At the DFT (PBEsol) level, a (112̄0) slab of EuAuAs (P6₃/mmc, no. 194) (thickness t = 4.4 Å) shows a density of states within about 0.2 eV of the Fermi level of 2.479 states/eV per atom, a spin polarisation near the Fermi level of 94.28 % and a largest spin moment on one atom of 6.778 μB. At the DFT (PBEsol) level, a neutral P-on-Ru antisite (11-fold site) in YRu6P4 (P-6m2) (33-atom cell, from the pure elements) shows a formation energy of 1.52 eV. According to DFT (r2SCAN), the point defect B_C (next to 3 Ta and 3 W) in TaWMo₂C₄ (P3m1, no. 156) (1 out of 16) has a lattice constant a of 2.945 Å, a lattice constant c of 11.39 Å, a mean distance from the doped site to its 6 nearest neighbours of 2.244 Å and a change in volume per atom of 0.620 %. According to hybrid DFT (HSE06), the point defect Oᵢ (q = 0) in BaMnPtO₆ (P312, no. 149) (cell size N_atoms = 27) has a calculated widest gap near the Fermi level of 1.491 eV, a calculated gap between filled and empty levels of 0.953 eV, a net spin moment of the cell of 5 μB and a largest spin moment on one atom of 2.851 μB. At the TM level, the point defect Nb_W (q = 0) (next to 6 Ge and 4 Si) in Nb₂W₂Ge₃Si₅ (Pmm2, no. 25) (24-atom cell, μi = μi(pure element)) (remark: doubtful: it includes the strain energy of another functional's geometry) shows a formation energy of -0.73 eV. At the DD-RSH-CAM level, K₅Na₃O₄ (Imm2, no. 44) shows a calculated band gap of 3.40 eV. According to DFT (PBEsol), MgPt₂Ni (I4/mmm, no. 139) has a formation energy of -0.41 eV/atom. According to r2SCAN-L, the point defect Mn_Ti (site 2 of 2) in Ti₈GaC₄ (C2/m, no. 12) (1 out of 16) (remark: doubtful: it includes the strain energy of another functional's geometry) has a substitution energy of 1.58 eV. At the optPBE-vdW level, the point defect Lu_Na (q = 0) (site 1 of 2) in Na₃LuCl₆ (R3̄, no. 148) (cell size N_atoms = 30) (remark: doubtful: the moment doesn't fit the electron count, so bands are partly filled on this k-mesh) shows a net spin moment of the cell of 1.875 μB and a largest spin moment on one atom of 0.589 μB. At the hybrid DFT (HSE06) level, the point defect Vac_Ta (q = 0) in Ti₃TaWC₅ (R3m, no. 160) (cell size N_atoms = 40) shows a density of states within about 0.4 eV of the Fermi level of 0.185 states/eV per atom. According to TM, Al substituting for In (site 1 of 3) in In3GaP2Sb2 (Pm) (1 in 12) has a density of states within about 0.4 eV of the Fermi level of 0.102 states/eV per atom. According to DFT (PBEsol), a (010) slab of WPt₂ (around 8 angstroms thick, outermost platinum swapped out for gold) has a density of states within about 0.2 eV of the Fermi level of 0.908 states/eV per atom.